| formula | theory | d_min(C-H) [Å] | length of the longest C-H bond [Å] | C-C distance [Å] | d_min(C-N) [Å] | length of the longest C-N bond [Å] | N-H interatomic distance [Å] |
|---|---|---|---|---|---|---|---|
| gaseous CH3NHCCH | PBE0-D3(BJ) | 1.060 | 1.09 | 1.20 | 1.340 | 1.45 | 1.01 |